{"compound": "the gas-phase dissociative electron attachment e⁻ + GeCl(NH2)3 → Ge(NH2)3⁻ + Cl", "method": "PBE0-D3(BJ)//ωB97X-D3(BJ)", "remark": "not checked against measurements", "thermochemical threshold energy at 0 K [eV]": 2.82}
{"compound": "the gas-phase dissociative ionization e⁻ + SnMeCl2 → SnMeCl + Cl⁺ + 2 e⁻", "method": "B2GP-PLYP-D3(BJ)//ωB97X-D3(BJ)", "remark": "not checked against measurements", "thermochemical threshold energy at 0 K [eV]": 15.33}
{"compound": "the gas-phase dissociative ionization e⁻ + SiH3(OSiMe3) → SiH3⁺ + OSiMe3 + 2 e⁻", "method": "r2SCAN-D4//ωB97X-D3(BJ)", "remark": "not checked against measurements", "thermochemical threshold energy at 0 K [eV]": 13.50}
{"compound": "reaction SbHF₂(g) + e⁻ → SbHF⁺(g) + F⁻(g) + e⁻", "method": "B2GP-PLYP-D3(BJ)//ωB97X-D3(BJ)", "remark": "not checked against measurements", "thermochemical threshold energy at 0 K [eV]": 9.90}